According to r2SCAN+rVV10, the reaction Si-O + H2O → Si-OH + H-O of one molecule with one Si-O bond in Si32C16O48H32 model of organosilicate glass (SiCOH) in which one bridge in four is CH2 (transition state for one 1.63 Å Si–O bond chosen for a low TS energy, attacked Si bonded to 4 O, leaving O bonded to 2 Si with a bond angle of 134°) (remark: the glass is a bond-switching model) has an imaginary wavenumber with the rest of the glass held still of 876 cm-1, a distance from the attacked Si to the leaving O of 1.91 Å, a distance from the attacked Si to the molecule's O of 1.78 Å, a distance from the molecule's O to the transferred H of 1.16 Å and a distance from the leaving O to the transferred H of 1.24 Å.